DFT results

| compound | space group | theory | result |
|---|---|---|---|
| cubic ZrTa3Mn4 | Im-3m | r2SCAN meta-GGA | bulk elastic modulus 228 GPa |
| rhombohedral PdGeSb2S6 | R-3m | r2SCAN+rVV10 | ΔHf -0.20 eV per atom |